HfWN2 (P-6m2), (11-20) face, t_film = 7.3 Å; PBE; electronic DOS in a window of about ±0.2 eV centered on the Fermi energy 0.294 states/eV per atom
Co3NiSi8 (Pm-3m), Al dopant on a Si site (Al_Si), 1 of 16 replaced; revPBE (remark: doubtful: it includes the strain energy of another functional's geometry); substitution energy E_sub -0.03 eV